1. clean Cu(111), reaction HfCp(NMe2)3 → C11H22HfN3* + H* (by C-H scission; HfCp(NMe2)3 = (cyclopentadienyl)tris(dimethylamido)hafnium) at a full inhibitor layer of pyridine (bound by pyridine → C5H4N* + ½ H2; 4.7 per nm²), less one molecule per cell,, in-plane cell area 1.48 nm², pressure of the gas 10 Pa: transition-state theory on optB88-vdW//r2SCAN+rVV10 (remark: not checked against measurements; a product has no bond to the surface, and might desorb; with estimated vibrations) log10 of the reverse rate constant in s⁻¹ (250 °C) 9.5
2. clean Ru(0001), reaction RuCp2 → C10H9Ru* + H* (by C-H scission; RuCp2 = bis(cyclopentadienyl)ruthenium) at a full inhibitor layer of (dimethylamino)trimethylsilane (bound by SiMe3(NMe2) → SiC5H14N* + ½ H2; 1.9 per nm²), less one molecule per cell,, in-plane cell area 1.57 nm², pressure of the gas 10 Pa: transition-state theory on r2SCAN+rVV10 (remark: not checked against measurements; other bonds change too; the inhibitors move aside, over an unknown barrier; with estimated vibrations) log10 of the reverse rate constant in s⁻¹ (250 °C) 8.8, log10 of the reaction probability per collision (250 °C) 0.0